r2SCAN+rVV10 with HSE06 band edges predicts that the Sr_{Mo} defect in 2H-MoS2 in P63/mmc, No. 194 (remark: not converged with the cell's size; a lower state may be missing) has a (0/1−) charge transition level above the VBM of 0.22 eV and a (0/1−) charge transition level below the CBM of 1.25 eV.
r2SCAN+rVV10 with spin–orbit coupling gives substitutional rhenium on the tungsten sublattice of an unsupported 2H-WSe2 monolayer at 2% tensile biaxial strain (remark: such values missed their lab check) a (1+/0) charge transition level above the VBM of 0.63 eV, a (1+/0) charge transition level below the CBM of 0.53 eV, a Fermi-level position of the +1/0 charge-state transition, with the vacuum level as zero of -4.54 eV, a (0/1−) charge transition level above the VBM of 1.42 eV, a (0/1−) charge transition level below the CBM of -0.25 eV and a Fermi-level position of the 0/-1 charge-state transition, with the vacuum level as zero of -3.75 eV.
HSE gives the Cu_{Hf} defect in ordered Hf0.5Zr0.5O2 in Pc, No. 7 (net spin 4 μB at charge +1 and 3 μB at charge 0) (remark: one charge is never the lowest (negative U); the same atoms are lower as another defect; the spin is unsure; the host itself traps this carrier about as well) a (1+/0) charge transition level above the VBM of 0.50 eV and a (1+/0) charge transition level below the CBM of 5.12 eV.
DD-RSH-CAM predicts that the Ba_{In} defect in zinc-blende InP (remark: not converged with the cell's size; a charge may not be stable; this method missed its lab check) has a (1+/0) charge transition level above the VBM of 0.58 eV and a (1+/0) charge transition level below the CBM of 0.87 eV.
DD-r2SCAN predicts that C on N's site in wurtzite AlN in P63mc (in its lowest form at each charge) (remark: not checked against measurements) has a (1+/0) charge transition level above the VBM of 1.18 eV, a rate of change with pressure of ET − EV for the (+1/0) level of -6 meV/GPa and a shift per unit pressure of the (+1/0) trap depth measured from the conduction band edge, EC − ET of 49 meV/GPa.
HSE predicts that a substitutional vanadium impurity at the Hf site in monoclinic HfO2 in P21/c, No. 14 (net spin 1 μB at charge 0 and 2 μB at charge -1) has a (0/1−) charge transition level above the VBM of 2.47 eV and a (0/1−) charge transition level below the CBM of 3.25 eV.
HSE06 + a hydrogenic model with r2SCAN's band mass predicts that the Si_{i} defect in tetragonal perovskite BaTiO3 (remark: the perfect host is probably unstable at 0 K; a lower state may be missing; the host's gap is unsure; this method missed its lab check) has a (1+/0) charge transition level above the VBM of 3.37 eV and a (1+/0) charge transition level below the CBM of 0.00 eV.
r²SCAN predicts that Bi on Si's site in beta-Si3N4 in P63/m (in its lowest form at each charge) (remark: not checked against measurements) has a (1−/2−) charge transition level above the VBM of 4.16 eV, a rate of change with pressure of ET − EV for the (-1/-2) level of 6 meV/GPa and a shift per unit pressure of the (-1/-2) trap depth measured from the conduction band edge, EC − ET of 8 meV/GPa.
DD-RSH-CAM gives the Pd_{Al} defect in α-Al2O3 in R-3c, No. 167 (remark: less sure for a partly filled d or f shell; the host's gap may be too wide) a (2−/3−) charge transition level above the VBM of 8.31 eV and a (2−/3−) charge transition level below the CBM of 1.67 eV.
r2SCAN+rVV10 gives Al adatom on free-standing monolayer phosphorene (remark: such values missed their lab check) a (1+/0) charge transition level above the VBM of 0.54 eV, a (1+/0) charge transition level below the CBM of 0.50 eV, a Fermi-level position of the +1/0 charge-state transition, with the vacuum level as zero of -4.66 eV, a (0/1−) charge transition level above the VBM of 1.20 eV, a (0/1−) charge transition level below the CBM of -0.17 eV and a Fermi-level position of the 0/-1 charge-state transition, with the vacuum level as zero of -4.00 eV.
HSE gives interstitial Rh in 4H-SiC in P63mc (net spin 1 μB at charge +2 and 2 μB at charge +1) (remark: the spin is unsure) a (2+/1+) charge transition level above the VBM of 1.12 eV and a (2+/1+) charge transition level below the CBM of 2.02 eV.
HSE gives the S_{Si} defect in zinc-blende Si0.5Ge0.5 (an ordered alloy, net spin 1 μB at charge +1 and 0 μB at charge 0) a (1+/0) charge transition level above the VBM of 0.78 eV and a (1+/0) charge transition level below the CBM of 0.31 eV.
dielectric-dependent range-separated hybrid r2SCAN gives P on Se's site in free-standing monolayer MoSSe (Janus 2H) (remark: such values missed their lab check) a (1+/0) charge transition level above the VBM of -0.04 eV, a (1+/0) charge transition level below the CBM of 2.63 eV, a Fermi-level position of the +1/0 charge-state transition, with the vacuum level as zero of -6.37 eV, a (0/1−) charge transition level above the VBM of 0.92 eV, a (0/1−) charge transition level below the CBM of 1.67 eV and a Fermi-level position of the 0/-1 charge-state transition, with the vacuum level as zero of -5.41 eV.
HSE predicts that the Pt_{Ga} defect in hexagonal GaN (net spin 2 μB at charge +1 and 3 μB at charge 0) has a (1+/0) charge transition level above the VBM of 1.01 eV and a (1+/0) charge transition level below the CBM of 2.20 eV.
DD-RSH-CAM gives interstitial W in rutile SnO2 in P42/mnm (remark: a lower state may be missing; spin-orbit coupling matters here, and is left out; less sure for a partly filled d or f shell; an unsure finite-size correction; a charge may not be stable; the host's gap may be too wide; the guest may have taken a host atom's site; this method missed its lab check) a (6+/5+) charge transition level above the VBM of 1.94 eV and a (6+/5+) charge transition level below the CBM of 2.20 eV.
r²SCAN predicts that Bi interstitial in a-Al2O3 (mean over cells' lowest sites) (remark: not checked against measurements; a learned potential made the glass) has a (3+/1+) charge transition level above the VBM of 1.86 eV, a (1+/0) charge transition level above the VBM of 2.94 eV and a (0/1−) charge transition level above the VBM of 3.09 eV.